DFT results

Calculations on Ta$_{Hf}$-Zr$_{Hf}$ in ferroelectric orthorhombic HfO$_2$ (charge 0, spin 1/2, about C1 symmetry, nucleus: Hf with 7 O at 2.04 to 2.25 Å, 3.52 Å from the atom with the most spin) with DD-PBE0 on HSE06 geometries (remark: the electron may be partly the host's own) yield a net spin within the atom's Voronoi cell of 0.002 electrons.